Computed values

compound & space group & system & functional & remark & result \\
\hline
Fe2ZrGa & Fm-3m & - & r²SCAN & - & calculated band gap 0.00 eV \\
Mo19N27 & P31m & - & r²SCAN & - & density 7.95 g/cm³; cohesive energy 5.63 eV/atom; states at Fermi level 0.16 per eV per atom \\
HfNi6Si4 & P-6m2 & - & r²SCAN & - & net moment 0.00 μB per atom \\
Ni2Zn3Ge & Fd-3m & (100) surface & RPBE & on the Ni2Zn side of (100), C next to Ni, O to Ni and Zn & barrier to splitting gaseous CO2 in RPBE 1.05 eV; transition-state energy for splitting CO2 in RPBE 1.05 eV; energy of CO2's fragments side by side in RPBE 0.39 eV \\
Ga4SnO7 & Pmn21 & - & evGW0 from r2SCAN & - & least direct gap by evGW0 5.55 eV \\
SrCaTiO4 & P4/nmm & - & r²SCAN & - & density 4.38 g/cm³; cohesive energy 6.19 eV/atom \\
Sc2Fe2Br & P63/mmc & - & r²SCAN & the magnetic order is undecided & net moment 0.00 μB per atom \\
RbNaAgSbSe4 & I-4 & (101)-oriented surface & r2SCAN+rVV10 & - & surface energy 0.32 J/m² \\
α-NaVO3 & - & - & GGA-PBEsol & - & net moment 0.00 μB per atom \\
Ti2TcNiCuGa & P3m1 & - & r²SCAN & - & energy of formation -0.45 eV per atom \\
Ca2CuAlO3S & P4/nmm & gap: HSE06, wavelength: 589, thickness: 500 & r2SCAN with independent particles and HSE06's gap, at long wavelengths & - & long-wave refractive index by independent particles 2.13; long-wave birefringence by independent particles 0.039 \\
ScInTe2 & R-3m & compare: mixture & LDA & - & calculated band gap in LDA 0.00 eV \\
AgBi4ReO10 & P-1 & (11-2) surface & r²SCAN & perhaps lowered by a distortion & surface energy 0.30 J/m² \\
CuMn14Se14At & I-4 & element: At & harmonic phonons (r2SCAN, with PBEsol+U's Born charges) & - & lowest optical phonon at Γ (negative if imaginary) by r2SCAN 39 cm⁻¹; highest phonon at Γ without the LO shift by r2SCAN 250 cm⁻¹; lowest phonon among the waves that double the cell (negative if imaginary) by r2SCAN 32 cm⁻¹; most imaginary phonon (negative, or 0 if there is none) by r2SCAN 0 cm⁻¹; top of the phonon spectrum by r2SCAN 262 cm⁻¹; mean phonon frequency by r2SCAN 145 cm⁻¹ \\
ZrCl3 & C2/m & - & r2SCAN+rVV10 & - & bulk modulus 21 GPa \\
Ba3PtO & Pm-3m & - & r2SCAN+rVV10 & - & energy of formation -1.35 eV per atom \\